DFT results

With RPBE//r2SCAN+rVV10, we obtain for the etch step (*N)2(*NH)Si(CH3) + HF(g) + H2O(g) → (*N)2(*NH)SiF + CH4(g) + H2O(g) (HF replacing CH3, with H2O as the proton's relay) on β-Si3N4(0001) with 6.0 NH2 and 6.0 NH per nm² (1.50 nm² cell) (remark: not checked against measurements; a proton is already shared or passed in the adsorbed state) an energy of co-adsorption of both molecules prior to reaction (exothermic negative) of -0.64 eV.
Calculations on the etch step (*O)SiCl3 + HCl(g) + H2O(g) → *OH + H2O(g) + SiCl4(g) (HCl breaking the last Si-O back bond, with H2O as the proton's relay; once the site has reacted with 1 HCl) on hydroxylated α-quartz SiO2(0001) (9.7 geminal silanols/nm²) (periodic slab with a lateral area of 1.44 nm²) with RPBE//r2SCAN+rVV10 (remark: not checked against measurements; a proton is already shared or passed in the adsorbed state) yield an energy of co-adsorption of both molecules prior to reaction (exothermic negative) of -0.34 eV.
Calculations on the etch step *Zn + *OH + HF(g) + NH3(g) → *Zn-F + H2O(g) + NH3(g) (HF turning OH into H2O, with NH3 as the proton's relay, with its F going to Zn) on amorphous InGaZnO4 with 6.9 OH per nm² (1.16 nm² cell) with rev-vdW-DF2//r2SCAN+rVV10 (remark: not checked against measurements; one patch of a glass that a learned potential made; the surface is metastable, as it has a lower form) yield an E_ads of both molecules together before reaction (negative if bound) of -1.36 eV, an energy of reaction between the separated reactants and the separated products of 0.28 eV and a lowest reaction energy found among the sites, separated reactants to separated products of -0.27 eV.
With HSE06-D3(BJ)//r2SCAN+rVV10, we obtain for the etch step (*Ge)(*Si)(*SiH)Ge(OH) + H2O(g) + H2O(g) → (*Si)(*SiH)Ge(OH)2 + *GeH + H2O(g) (H2O breaking the Ge-Ge back bond, with a second H2O as the proton's relay) on Si0.5Ge0.5(100)(2×1) with two H per dimer (one on each atom) (reactive Ge (initial bond lengths to O, Si, Si, Ge of 1.81, 2.40, 2.47, 2.45 Å), scission of the 2.45 Å bond, 1.22 nm² supercell) (remark: not checked against measurements; one random arrangement of the alloy) an energy of co-adsorption of both molecules prior to reaction (exothermic negative) of -0.91 eV, a net energy change from isolated reactants to isolated products of 0.68 eV, a ΔE (separated reactants → adsorbed products) of 0.23 eV and an E_des of the gaseous product of 0.45 eV.